When the C-C pair (C_O–C_O) in baddeleyite-type hafnium dioxide (charge +1, spin 1/2, on the O site with 3 Hf at a mean 2.08 Å and the O site with 3 Hf at a mean 2.08 Å, about C1 symmetry, nucleus: O with 4 Hf at 2.10 to 2.29 Å, 3.63 Å from the atom with the most spin) is calculated with DD-PBE0 on HSE06 geometries, the ¹⁷O Fermi contact term is -4.80 MHz, the A_dip(¹⁷O) (A∥ = A_iso + 2A_dip) is -1.89 MHz, the nuclear quadrupole coupling constant of ¹⁷O is 0.73 MHz and the Voronoi spin population of the atom is 0.016 electrons.
We ran HSE06 hybrid DFT on the Ga-C pair (Ga_Si–C_O) in α-quartz silicon dioxide (No. 154) (charge 0, spin 1/2, about C1 symmetry, nucleus: O with 1 C at 1.38 Å and 1 Si at 1.64 Å, 1.38 Å from the atom with the most spin) and found that its ¹⁷O Fermi contact term is -16.7 MHz, its A_dip(¹⁷O) (A∥ = A_iso + 2A_dip) is -22.0 MHz, its nuclear quadrupole coupling constant of ¹⁷O is -9.93 MHz, its EFG asymmetry parameter η is 0.33, its Voronoi spin population of the atom is 0.121 electrons and its net s-electron spin within the atom's projector augmented-wave sphere is 0.002 electrons.
When the vacancy-Cl pair (V_O–Cl_O) in sapphire (aluminium oxide) (charge 0, spin 1/2, about C1 symmetry, nucleus: O with 4 Al at 1.85 to 2.05 Å, 2.95 Å from the atom with the most spin) is calculated with PBEsol on HSE06 geometries, the ¹⁷O Fermi contact term is -39.1 MHz, the A_dip(¹⁷O) (A∥ = A_iso + 2A_dip) is -5.22 MHz, the nuclear quadrupole coupling constant of ¹⁷O is 2.54 MHz and the Voronoi spin population of the atom is 0.041 electrons.